Formula & Space group & System & measured & Method & Remark & Result \\
\hline
Hf4CuGaC2 & P-6m2 & neutral Hf vacancy (site 1 of 2), 32-atom cell, from the pure elements & - & HSE06 & doubtful: it includes the strain energy of another functional's geometry & formation energy 5.64 eV \\
Hg3Zn2Te5 & R3m, No. 160 & - & - & LDA & doubtful: it includes the strain energy of another functional's geometry & formation energy -0.20 eV/atom \\
RaAg2SnS4 & I222 & - & - & HSE06 & - & volume 26.6 Å³/atom \\
MgTl2SiTe4 & I-42m, No. 121 & - & - & AM05 & - & theoretical band gap 0.63 eV \\
Y2Pd6Sb3 & P-62m, No. 189 & - & - & PBEsol & - & density of states within about 0.4 eV of the Fermi level 0.434 states/eV per atom; shear modulus (Hill average) 25.01 GPa; Young's modulus (Hill average) 69.79 GPa; elastic constant C11 138.3 GPa; elastic constant C12 107.8 GPa; elastic constant C13 88.17 GPa \\
In4GaPSb4 & Cm, No. 8 & (010) surface, 6.7 Å thick & - & r2SCAN & - & ionization potential 4.90 eV \\
CaAl2Si2-type BaMg2As2 & P-3m1 & - & - & r2SCAN+rVV10 & - & formation energy -1.15 eV/atom \\
CaMg2Cu4 & I4/mmm, No. 139 & neutral missing copper atom (VCu), 28-site supercell, all Δμ = 0 relative to the elemental phases & - & r2SCAN & - & formation energy 0.60 eV \\
calcium diselenite (CaSe2O5) & C2/c, No. 15 & (001) surface, 13.4 Å thick & - & PBEsol & - & surface energy 0.22 J/m2 \\
NiTi & Pnma, No. 62 & - & NiTi (phase not stated): formation enthalpy = -67 kJ/mol, or -0.347 eV/atom (298 K) & LDA & doubtful: it includes the strain energy of another functional's geometry & formation energy -0.42 eV/atom \\
La2CoPdC & P4/mmm, No. 123 & neutral missing lanthanum atom (VLa), 30 atoms per supercell & - & LDA & - & density of states within about 0.4 eV of the Fermi level 0.569 states/eV per atom \\
RbAg2PS2Se2 & C2, No. 5 & neutral selenium antisite on the sulfur site (SeS), 32 atoms per supercell & - & DD-r2SCANH & - & theoretical widest gap near the Fermi level 2.234 eV; theoretical gap between filled and empty levels 2.234 eV \\
Ba11Sr3 & C2/m, No. 12 & substitutional calcium on the strontium site (CaSr) (12-fold site), 1 in every 6 substituted & - & r2SCAN & - & substitution energy 0.02 eV \\
V3W3N4 & P4mm & - & - & PBEsol & - & bulk modulus 343 GPa \\
Sc6Ru5Fe & Immm & neutral Fe-on-Ru antisite (site 3 of 3), 24-atom cell, from the pure elements & - & r2SCAN & doubtful & formation energy 1.01 eV \\
LuCo2Ge2 & I4/mmm, No. 139 & (100) surface, 5.8 Å thick & - & LDA & - & work function 4.53 eV \\
La2BiO2 & I4/mmm, No. 139 & substitutional magnesium on the bismuth site (MgBi), doped with 11.1% magnesium & - & r2SCAN+SOC & doubtful: the k-mesh, or the interpolation on it, may be too coarse & density of states within about 0.4 eV of the Fermi level 0.197 states/eV per atom \\
UAg2Tl2Se4 & C2/m & (010) surface, 4.2 Å film & - & PBEsol & - & mean distance to the nearest neighbour 2.658 Å; distance between the film's outermost nuclei 3.697 Å; shortest distance between two atoms 2.549 Å \\
Co3Pt2Ni4 & C2/m & (100) surface, 11.4 Å film & - & r2SCAN & - & density of states within about 0.2 eV of the Fermi level 0.913 states/eV per atom; spin polarisation near the Fermi level -69.30 %; largest spin moment on one atom 2.129 μB \\
Ga4Al4N7P & Cm, No. 8 & neutral missing gallium atom (VGa) (site 2 of 4), 32 atoms per supercell & - & HSE12 & doubtful: the moment doesn't fit the electron count, so bands are partly filled on this k-mesh & theoretical widest gap near the Fermi level 0.624 eV; theoretical gap between filled and empty levels 0.000 eV; net spin moment of the cell 2 μB; largest spin moment on one atom 0.475 μB \\
Ta3Mo & Imma, No. 74 & - & - & BEEF-vdW & - & density of states within about 0.2 eV of the Fermi level 1.033 states/eV per atom \\
Al6P5Sb & P3m1, No. 156 & - & - & PBEsol & - & formation energy -0.45 eV/atom \\
Sc4SSe5 & C2/m, No. 12 & substitutional phosphorus on the selenium site (PSe) (site 1 of 3), 1 in every 15 substituted & - & r2SCAN & - & density of states within about 0.4 eV of the Fermi level 0.181 states/eV per atom \\
TaFeTe2 & P3m1 & sheet, 1 layer & - & r2SCAN+rVV10 & - & magnetic moment 0.25 μB/atom \\
Fe2AlSi & Pm-3m, No. 221 & neutral missing silicon atom (VSi) (site 1 of 2), 32-site supercell, all Δμ = 0 relative to the elemental phases & - & TM & doubtful: it includes the strain energy of another functional's geometry & formation energy 3.21 eV \\
Y2NiF8 & C2/m, No. 12 & - & - & PBEsol & doubtful & electron effective mass 6.79 m_e \\
Nb2VAu & P4/mmm, No. 123 & (110) surface, 11.4 Å thick & - & r2SCAN & - & theoretical band gap 0.00 eV \\
Ta4GaAlC2 & P-6m2 & (11-20) surface, 6.2 Å film & - & HSE06 & - & theoretical band gap 0.00 eV \\
Sr3GeSe4 & Pmn21 & neutral Sr vacancy (site 1 of 2), 32-atom cell, from the pure elements & - & r2SCAN+rVV10 & doubtful: it includes the strain energy of another functional's geometry & formation energy 5.17 eV \\
cesium selenite (Cs2SeO3) & P-3m1, No. 164 & - & - & SevenNet-l3i5 (machine-learned potential) & - & volume 26.0 Å³/atom \\
Hf6HgPb2 & P-62m, No. 189 & - & - & HISS & - & volume 22.4 Å³/atom \\
InGa2AlP4 & P3m1, No. 156 & (11-20) surface, 3.9 Å thick & - & r2SCAN+SOC & doubtful: it includes the strain energy of another functional's geometry & surface energy 0.63 J/m2 \\